Calculated properties

compound & space group & theory & interband spacing to the next-higher band at the electron band edge [eV] & minimum splitting between the top two valence bands near the VBM [eV] & minimum eigenvalue of the hole effective-mass tensor [m_e] & hole effective mass in the heaviest direction [m_e] & splitting between the spin-up and spin-down valence band maxima [eV] & splitting between the top two valence bands at the VBM [eV] \\
\hline
stannous tungstate (SnWO$_4$) & No. 52 & r²SCAN+rVV10 & 0.05 & 0.00 & 1.64 & 3.53 & 0.00 & 0.23 \\
bismuth scandium sulfide BiSc$_3$S$_6$ & No. 15 & r²SCAN+rVV10 & 0.68 & 0.18 & 0.47 & 3.20 & 0.00 & 0.42 \\